Simulation summary

[r²SCAN] tetragonal CMn4P (I422, no. 97): density of states within about 0.2 eV of the Fermi level = 0.509 states/eV per atom, spin polarisation near the Fermi level = 0.66 %, largest spin moment on one atom = 2.999 μB
[HSE06] InSb (I4/m): density of states within about 0.2 eV of the Fermi level = 0.443 states/eV per atom